DFT results

vacancy-compensated Al-doped Hf0.5Zr0.5O2 in the antipolar Pbca structure, 6.25% Al on cation sites, 1.56% V_O on O sites, lattice-matched to the polar phase's (001) plane under -2% biaxial strain, own minimum-energy orientation, cation disorder from a single Hf15Zr15Al2O63 SQS; DFT-PBEsol (remark: not checked against measurements); relative energy (polar Pca2_1 film = 0) -24.4 meV per formula unit
BAs [F-43m], Frank partial of interstitial type, Burgers vector 1/3⟨111⟩, line along ⟨110⟩, fault plane (111), core structure: 5/7 ring, with every atom fourfold, dipole array with cores 17 Å apart; DFT-r2SCAN (remark: not checked against measurements; the cell has little or no gap, so it may not be converged); minimum bond angle at the B core 86 degrees; max. bond angle, B dislocation core 137 degrees
tetragonal rutile tin(IV) oxide, missing Sn atom (VSn), charge -2, spin 1, about Ci symmetry, nucleus: Sn with 6 O at 2.06 to 2.08 Å, 3.57 Å from the atom with the most spin, mean of 2 alike; DFT-HSE06 (remark: this charge is never the stable one; the isotropic part lacks core polarization); ¹¹⁹Sn isotropic hyperfine parameter 11.5 MHz; axial hyperfine parameter b(¹¹⁹Sn) in A∥ = a + 2b -0.42 MHz
a-InGaZnO4, Ga atom (bonded to 5 O; to 4 O without the defect; 2.45 Å from the defect) at interstitial H (charge -1; as a hydroxyl; nearest metals Ga at 2.4 Å, Ga at 2.4 Å, Zn at 2.6 Å, Zn at 3.1 Å and Zn at 3.1 Å); DFT-r2SCAN (remark: such values missed their lab check; a learned potential made the glass; metals trap two of the electrons, and in HSE06 such forms are almost never as stable as charge +1; includes a lasting rearrangement of the glass); quadrupole interaction constant C_Q of the ⁷¹Ga nucleus 21.0 MHz; electric-field-gradient (EFG) asymmetry η 0.13
one Rh atom incorporated in the a-SiC:H network with 42% H, averaged over the lowest-energy site in each cell; DFT-r2SCAN (remark: not checked against measurements; the glass is a bond-switching model; charge or spin leaves the guest in some cells); trap level Et − Ev (0/1+) 0.93 eV; trap level Et − Ev (1-/0) 1.38 eV
amorphous HfO2 with 6.7 OH per nm², reaction O-H* + HfCp(NMe2)3 → O-Hf(C5H5)(NMe2)2* + HNMe2 (HfCp(NMe2)3 = (cyclopentadienyl)tris(dimethylamido)hafnium) at a full inhibitor layer of butylamine (bound by BuNH2 + OH* → C4H10N* + H2O; 4.2 per nm²), less one molecule per cell,, 1.19 nm² cell, gas at 10 Pa; transition-state theory on HSE06-D3(BJ)//r2SCAN+rVV10 (remark: not checked against measurements; a surface atom is drawn up, over an unknown barrier; from a constrained structure, not a true saddle; one patch of a glass that a learned potential made; the separated products may be too high; the top may be a constrained point on the way into the layer; with estimated vibrations); base-10 logarithm of the per-site net rate in s⁻¹ at 150 °C, assuming no competing reactions -15.2; base-10 logarithm of the per-site net rate in s⁻¹ at 250 °C, assuming no competing reactions -13.7; base-10 logarithm of the per-site net rate in s⁻¹ at 350 °C, assuming no competing reactions -12.6
SnO2 (P42/mnm) at a substitutional W doping level of 8.6×10²⁰/cm³ (3.12% of Sn positions), periodic dopants in the neutral charge state, lattice vectors of the r2SCAN-relaxed undoped host, spin-orbit effects omitted; TASK on r2SCAN geometries (remark: not checked against measurements); calculated undoped band-gap energy Eg0 2.652 eV
sinoite (disilicon dinitride oxide), missing Si atom (VSi), charge -1, spin 1/2, about C1 symmetry, nucleus: O with 2 Si at 1.62 to 1.63 Å, 2.64 Å from the atom with the most spin; DFT-HSE06 (remark: this charge is never the stable one); ¹⁷O Fermi contact term -6.48 MHz; oxygen-17 anisotropic hyperfine constant b, defined by A∥ = a + 2b -6.46 MHz; oxygen-17 quadrupole coupling constant (QCC) -5.23 MHz; EFG asymmetry (Vxx − Vyy)/Vzz 0.25; Voronoi atomic spin population ρ 0.034 electrons; s-orbital spin population in the atom's PAW sphere 0.001 electrons
aluminium nitride (AlN), Sb at the Al position (SbAl); DD-RSH-CAM; nearest-neighbor Sb-N distance (charge state +2) 1.96 Å; displacement of Sb from the lattice site in charge state +2 0.01 Å; nearest-neighbor Sb-N distance (charge state 0) 2.05 Å; displacement of Sb from the lattice site in charge state 0 0.04 Å; nearest-neighbor Sb-N distance (charge state -1) 2.09 Å; displacement of Sb from the lattice site in charge state -1 0.25 Å
an interstitial H2 molecule in amorphous In2O3, mean over sites beside voids; DFT-HSE06 (remark: a learned potential made the glass; not checked against measurements); barrier height of the easiest single hop of H2 to a new site, charge state 0 0.79 eV; lowest reaction barrier for forming a metal–hydrogen bond and a hydroxyl from H2 in a single step at charge 0 0.38 eV
gas-phase dissociation IrCp(CO)(NCMe)⁻ (in loosely held pieces) → IrCp(CO)⁻ + MeCN, NCMe: acetonitrile; ωB97M-V//ωB97X-D3(BJ) (remark: not checked against measurements); energy of dissociation at 0 K 0.55 eV
Al4NiLu [Cmcm, no. 63], r2SCAN-relaxed structure, a < c < b; DFT-HSE06; Sharvin conductance per unit area through the (001) plane 0.495 ×10¹⁵ S/m²; Sharvin conductance per unit area through the (100) plane 0.556 ×10¹⁵ S/m²; Sharvin conductance per unit area through the (010) plane 0.290 ×10¹⁵ S/m²; Sharvin conductance per unit area through the (110) plane 0.543 ×10¹⁵ S/m²; Sharvin conductance per unit area through the (101) plane 0.549 ×10¹⁵ S/m²; Sharvin conductance per unit area through the (011) plane 0.464 ×10¹⁵ S/m²
CH3C(NH)NH2(a) → CH3C(N)NH2(a) + H(a) on the Co(0001) facet; rev-vdW-DF2 (remark: this method missed its lab check); activation barrier relative to the adsorbed reactant 0.77 eV; transition-state energy relative to the gas-phase reactant -0.76 eV
hydrogenated amorphous SiC with 42 atomic percent hydrogen (simulated as Si40C44H60), reaction Si-CH3 + HCl → Si-Cl + CH4 of one molecule with one Si-CH3 bond, mean of representative bonds, n = 3; r2SCAN+rVV10 (remark: barely checked against measurements; the glass is a bond-switching model; probably about 0.2 eV too low, to judge by coupled cluster on molecules; at some sites a higher saddle may lie on the way); E(TS) − E(free molecule) − E(empty glass) 1.37 eV; ΔE‡ relative to the molecule's lowest minimum beside the bond 1.22 eV
Hf0.5Zr0.5O2:La (Pca2₁, 6.25% cation-site substitution, 1.56% of O sites vacant for charge balance), single-domain (001) epitaxial film at 0% in-plane biaxial strain, single Hf15Zr15La2O63 SQS, 1 ∥ long axis, 3 ∥ polarization defined relative to the fluorite phase; DFT-PBEsol (remark: not checked against measurements); piezoelectric stress coefficient e33 -1.46 C m⁻²; piezoelectric stress coefficient e31 -1.50 C m⁻²; piezoelectric stress coefficient e32 -1.61 C m⁻²; piezoelectric stress coefficient e15 -0.29 C m⁻²; piezoelectric stress coefficient e24 0.66 C m⁻²
tetragonal (P42/nmc) HfO2 doped with 6.25 at.% Sn (cation basis), lattice-matched to the polar phase's (111) plane under +2% biaxial strain, own minimum-energy orientation, cation disorder from a single Hf30Sn2O64 SQS; DFT-PBEsol (remark: not checked against measurements; the tetragonal cell is distorted, and is tetragonal only on average); direction-averaged optical permittivity 5.08
GaAs(110), with one OH on each top Ga and one H on each top As, etch step *Ga + *OH + HF(g) + HF(g) → *Ga-F + HF(g) + H2O(g) (HF turning OH into H2O, with a second HF as the proton's relay), 1.35 nm² supercell; transition-state theory on ωB97M-V//r2SCAN+rVV10 (remark: not checked against measurements; the products lie above the transition state; the surface is metastable, as it has a lower form); common logarithm of the elementary-step rate constant in s⁻¹ at 25 °C, referenced to the adsorbed state 9.7; common logarithm of the elementary-step rate constant in s⁻¹ at 250 °C, referenced to the adsorbed state 10.5; common logarithm of the elementary-step rate constant in s⁻¹ at 600 °C, referenced to the adsorbed state 10.9
a stack of Si3N4 on the polar faces of Al0.25Ga0.75N, interface 1, the metal face, (0001), of Al0.25Ga0.75N against Si3N4; HISS (remark: one small model of the interface; the same calculation in HSE06 missed its lab check); valence-band offset between Al0.25Ga0.75N and amorphous Si3N4, positive when the Al0.25Ga0.75N VBM is higher -0.66 eV; conduction band offset (CBO) of amorphous Si3N4 relative to Al0.25Ga0.75N, positive if the amorphous Si3N4 CBM is higher 1.33 eV
(111) surface of silicon with every outermost atom terminated by a single fluorine atom, etch step (*Si)2SiF2 + H2O(g) → (*Si)SiF2(OH) + *SiH (H2O breaking the Si-Si back bond; once the site has reacted with 1 F2), cell area 1.15 nm²; r2SCAN+rVV10 (remark: not checked against measurements; an adsorbed atom starts beneath the surface; other bonds change too); reaction energy ΔEr (product relative to isolated reactants) -0.95 eV
amorphous In-Ga-Zn-O (In:Ga:Zn = 3:2:1), Ga atom (bonded to 5 O; 2.35 Å from the defect) at interstitial H (charge -1; as a hydroxyl; nearest metals Ga at 2.3 Å, Zn at 2.5 Å, Ga at 2.6 Å, In at 2.8 Å and In at 2.8 Å); LAK on r2SCAN geometries (remark: such values missed their lab check; a learned potential made the glass; metals trap two of the electrons, and in HSE06 such forms are almost never as stable as charge +1; includes a lasting rearrangement of the glass); quadrupole interaction constant C_Q of the ⁷¹Ga nucleus -4.6 MHz
orthorhombic molybdenum hemicarbide, r2SCAN-relaxed structure, a < c < b; LAK + Boltzmann transport with a constant mean free path (remark: not checked against measurements); three-axis average of the transverse orbital MR at a field-mean free path product of 100 T nm 3.1 %; three-axis average of the transverse orbital MR at a field-mean free path product of 1000 T nm 62 %; relative resistivity change from orbital motion in a longitudinal magnetic field, averaged over three axes at Bℓ = 100 T nm 1.6 %; relative resistivity change from orbital motion in a longitudinal magnetic field, averaged over three axes at Bℓ = 1000 T nm 26 %
NH2* dissociation to NH* + H* on the RhAl(110) surface exposing both Al and Rh; harmonic transition-state theory on optB88-vdW//rev-vdW-DF2 (remark: the same calculation in rev-vdW-DF2 missed its lab check on barriers); log10(kf/s⁻¹) at 200 °C 4.5; log10(kf/s⁻¹) at 300 °C 6.0; log10(kf/s⁻¹) at 400 °C 7.1; log10 of the reverse rate constant in s⁻¹ at 300 °C, per site at unit coverages 2.5
gas-phase dissociation GeMe3(NCO)⁻ → GeMe3 + NCO⁻; ωB97M-V//ωB97X-D3(BJ) (remark: not checked against measurements; the ion is at best metastable; a dipole-bound anion wouldn't show in this basis); energy of dissociation at 0 K 0.30 eV
Zr2Al2O7 (amorphous), reaction Al-O + NH3 → Al-NH2 + H-O of one molecule with one Al-O bond, local geometry of one site picked for a low-energy final state: 1.79 Å bond from the attacked Al (4 O ligands) to the leaving O (bound to 2 Al and 1 Zr, angles to the bond 112° and 135°); rev-vdW-DF2 on r2SCAN+rVV10 geometries (remark: not checked against measurements; a learned potential made the glass; other bonds change too; the search is unsure in glasses with a metal); ΔE(free molecule + empty glass → pre-reaction complex) 1.05 eV
surface reaction C2H5* + O* ⟶ C2H4* + OH* on the Mo(111) slab; rev-vdW-DF2 (remark: not checked against measurements); ΔEr (each adsorbed species calculated separately) 0.24 eV
tetragonal (P42/nmc) Hf0.5Zr0.5O2 with Ce on 12.5% of the cation sites, clamped to the polar phase's (111) plane at +2% biaxial strain, in its own lowest orientation, one quasi-random Hf14Zr14Ce4O64 cell; DFT (LDA) (remark: not checked against measurements; the tetragonal cell is distorted, and is tetragonal only on average); calculated Eg (counting any defect levels) 2.18 eV
transition state of the gas-phase reaction Ru(EtCp)(dmpd) + C6H5OH → Ru(OC6H5)(EtCp) + Hdmpd, singlet path; second reactant: a molecular model of a phenolic hydroxyl; surface modeled: an oxidised carbon mask, or a resist; Hdmpd: 2,4-dimethyl-1,3-pentadiene, dmpd: 2,4-dimethylpentadienyl; ωB97X-D3(BJ); breaking Ru–C bond length 2.12 Å; Ru–C Mayer BO (bond being broken) 1.93; breaking H–O bond length 1.19 Å; H–O Mayer BO (bond being broken) 0.44; r_Ru–O (forming bond) 2.12 Å; Mayer bond order of the forming Ru-O bond 0.28
amorphous In-Ga-Zn oxide (In:Ga:Zn = 3:1:1), O atom (bonded to 3 In; 2.71 Å from the defect) at interstitial H (charge -1; as a hydroxyl; nearest metals In at 2.5 Å, Zn at 2.7 Å, In at 2.7 Å, In at 2.8 Å and In at 3.1 Å); HSE06 on r2SCAN geometries (remark: such values missed their lab check; a learned potential made the glass; it may ionize in a larger cell; metals trap two of the electrons, and in HSE06 such forms are almost never as stable as charge +1; includes a lasting rearrangement of the glass); oxygen-17 quadrupolar coupling C_Q 5.42 MHz
OH-terminated wz-CoO(0001), 5.7 bridge-bonded OH per nm², a model for cobalt's native oxide, H2O adsorbed on a full inhibitor layer of acetylacetone (enol) (bound by Hacac + OH* → C5H7O2* + H2O; 2.8 per nm²), surface cell area 1.40 nm²; HSE06-D3(BJ)//r2SCAN+rVV10 (remark: r2SCAN+rVV10 missed its lab check on layers' densities and losses; includes a rearrangement of the surface); E_ads of the molecule (negative = bound) -0.92 eV
wurtzite beryllium monoxide, Cl at the O position (ClO), +1 charge state, 1 × 10²⁰ defects per cm³, excluding phonon scattering by free carriers; HSE06 (partly with r2SCAN force constants) + T-matrix and Boltzmann transport (remark: the same calculation in r2SCAN missed its lab check on dopants that give free carriers; the defect's scattering is probably a little low); average inverse phonon lifetime due to defects at 3 THz 0.47 ns⁻¹; average inverse phonon lifetime due to defects at 4 THz 1.9 ns⁻¹; average inverse phonon lifetime due to defects at 6 THz 24 ns⁻¹; average inverse phonon lifetime due to defects at 8 THz 170 ns⁻¹; average inverse phonon lifetime due to defects at 12 THz 86 ns⁻¹; average inverse phonon lifetime due to defects at 16 THz 99 ns⁻¹
(Ca, Hf)-codoped w-AlN with Ca on 8.33% and Hf on 8.33% of cation sites, film orientation (0001), +3% biaxial strain, Al40Ca4Hf4N48 simulation cell, one quasi-random structure; DFT-PBEsol (remark: not checked against measurements); longitudinal bulk acoustic wave velocity along the c axis, open circuit 8.07 km/s
corundum-type gallium sesquioxide, Sb at the Ga position (SbGa), BTE-RTA at 300 K, neutral defect density of 1e20 cm^-3; PBEsol (partly with r2SCAN force constants) + T-matrix and Boltzmann transport (remark: the same calculation in r2SCAN missed its lab check); frequency below which phonons carry 50% of the heat 2.4 THz; phonon MFP at 50% thermal conductivity accumulation 58 nm